DFT results

CuAu-I-type PtMn, at 10 GPa, starting from the P4/mmm structure by MACE-MPA-0 (machine-learned potential) => enthalpy relative to the CsCl type structure -2.760 meV/atom
TiNi in R-3m, at 9 GPa by WC (remark: doubtful: it includes the strain energy of another functional's geometry) => enthalpy relative to the CsCl type structure 270.8 meV/atom
PtCu in Cmmm, P = 12 GPa by PET-OMAD-S (machine-learned potential) => enthalpy relative to the CsCl type structure 34.68 meV/atom
WRe in R-3m, at 16 GPa by SCAN (remark: doubtful: it includes the strain energy of another functional's geometry) => enthalpy relative to the CsCl type structure 228.8 meV/atom